Computed values

Ag-Sn compound Ag8Sn (space group I4/mmm); HSE06; computed energy band gap 0.00 eV
MnIrO4 (manganese iridium oxide) (space group Pmc2_1); MS-B86bl (remark: doubtful); N(E) within ~0.4 eV of EF 0.434 states/eV per atom; maximum spin magnetic moment on a single atom 2.986 μ_B
CaIn2Bi2 (space group P63/mmc); r²SCAN; volume 34.4 Å³ per atom
ordered NbMo0.5W0.5Se4 (space group Pm), -2% biaxial strain parallel to (001); r²SCAN+D3(BJ); unit-cell edge length a 5.743 Å; unit-cell edge length b 3.316 Å; c-axis length 13.05 Å; density ρ 7.410 g/cc; shortest center-to-vertex distance in the W coordination polyhedron 2.524 Å; distance from tungsten to the furthest atom in its first coordination sphere 2.531 Å